According to HSEsol, monoclinic CH₇P₇O₄ [No. 7] (at 3 GPa) has a computed smallest direct gap of 1.966 eV.
At the PBE0 level, triclinic C₁₇H₂₂B₁₀ [No. 2] (at 0.5 GPa) shows a computed smallest direct gap of 3.523 eV.
According to HSE06 hybrid DFT, orthorhombic BaCs₂Te₂ [No. 72] (on the lattice of Cs2PbTe2) has a computed smallest direct gap of 3.043 eV and a hole mass (harmonic mean over directions) of 1.081 m_e.
At the GW (G0W0@r2SCAN) level, orthorhombic In₃N₂P [No. 36] shows a computed smallest direct gap of 0.693 eV.